PBEsol gives TaZrCGe [P-6m2] (on the lattice of HfZrCGe) a resistivity from phonons at 300 K (in the basal plane) of 39.92 μΩ cm, a resistivity from phonons at 300 K (along c) of 118.9 μΩ cm, an electron-phonon coupling constant λ of 0.938 and an electrons' mean free path at 300 K of 2.907 nm.
PET-OMat-S (machine-learned potential) predicts that cubic AlCoIrHf [F-43m] has a volume of 15.0 Å³ per atom.
PBEsol gives cubic AgPd4Y [F-43m] (remark: without LO-TO splitting) a highest zone-center phonon of 308 cm⁻¹.
HSE06 predicts that Y2HfIn3 [P4/mmm] (on the lattice of Sc2HfIn3) has a density of states within about 0.2 eV of the Fermi level of 0.630 states/eV per atom.
PET-OMat-S (machine-learned potential) gives cubic SrKP [F-43m] a lowest optical phonon at the zone centre (negative if imaginary) of 128.7 cm⁻¹, a mean lattice thermal conductivity at 300 K of 2.960 W/(m K) and a mean lattice thermal conductivity at 300 K with a single isotope of each element of 2.970 W/(m K).
PBEsol gives Ti2CoNi3Al6 [I4mm] a density of states within about 0.4 eV of the Fermi level of 0.637 states/eV per atom, a shear modulus (Hill average) of 79.29 GPa, a Young's modulus (Hill average) of 202.5 GPa, a highest zone-centre vibration of the computed cell of 368.2 cm⁻¹, an energy of mixing from TiNi2Al3 and TiCo2Al3 in the P4/mmm structure of 8.737 meV/atom and a Poisson's ratio (Hill average) of 0.277.
GFN1-xTB (tight binding) gives 4H-Ag [P63/mmc] (-1.2% uniaxial strain along [11-20]) (remark: without LO-TO splitting) a highest zone-center phonon of 163 cm⁻¹.
r²SCAN+D3(BJ) predicts that CaVZnF6 [P312] (on the lattice of SrVZnF6) has a computed band gap of 1.27 eV.
SCAN+rVV10 gives CsClF6 [R-3m] (+1% uniaxial strain along [11-20]) a computed smallest direct gap of 3.585 eV.
PBEsol gives orthorhombic ordered Mg0.75Zn0.25O [Cmmm] (at 8 GPa) a volume of 9.0 Å³ per atom.
PET-MAD-S 1.6 (machine-learned potential) predicts that trigonal In2V3ZrC2 [P3m1] has a lowest optical phonon at the zone centre (negative if imaginary) of 63.24 cm⁻¹.
PET-OMAD-S (machine-learned potential) predicts that trigonal Zr3Ta3CN2 [P3m1] has a volume of 14.5 Å³ per atom.
vdW-DF-C09 gives rhombohedral TaLaBa2O6 [R-3] a computed band gap of 3.64 eV.
PBEsol predicts that tetragonal Al3Fe4Si [P4/mmm] has a transverse speed of sound in a polycrystal of 4.467 km/s and an elastic Debye temperature of 661.2 K.
LDA gives orthorhombic ordered Mg0.5Cd0.25Zn0.25Te0.25Se0.75 [Pmm2] an electron effective mass of 0.13 electron masses.
r2SCAN gives tetragonal CuAu2PS4 [I-4] a volume of 19.6 Å³ per atom.
PBEsol gives InGaZnO4 [R3m] (+0.5% biaxial strain in the (10-10) plane) a volume of 11.7 Å³ per atom.
MACE-MPA-0 (machine-learned potential) predicts that hexagonal NbSi2C3 [P6_3mc] has an elastic constant C44 of 60.06 GPa, a Poisson's ratio (Hill average) of 0.288, a longitudinal speed of sound in a polycrystal of 7.661 km/s, a transverse speed of sound in a polycrystal of 4.182 km/s and an elastic Debye temperature of 609.2 K.
PET-OMat-S (machine-learned potential) predicts that rhombohedral RhLa2 [R-3m] has a lowest optical phonon at the zone centre (negative if imaginary) of 69.25 cm⁻¹.
PBEsol predicts that pseudocubic Si3P4 [P-43m] has a longitudinal speed of sound in a polycrystal of 7.438 km/s, a transverse speed of sound in a polycrystal of 4.564 km/s and an elastic Debye temperature of 570.4 K.
PBEsol gives Ni2PtAg3Bi6 [R-3] a volume of 22.6 Å³ per atom.
PBEsol predicts that tetragonal Ag8TaSc [P4/m] has a lowest optical phonon at the zone centre (negative if imaginary) of 86.82 cm⁻¹.
HSE06 gives hexagonal SnNi [P6_3/mmc] (on the lattice of IrSn) a density of states within about 0.2 eV of the Fermi level of 0.400 states/eV per atom, a spin polarisation near the Fermi level of -19.71 % and a largest spin moment on one atom of 0.253 μB.
r2SCAN gives rhombohedral MoHfC2 [R3m] a volume of 11.4 Å³ per atom.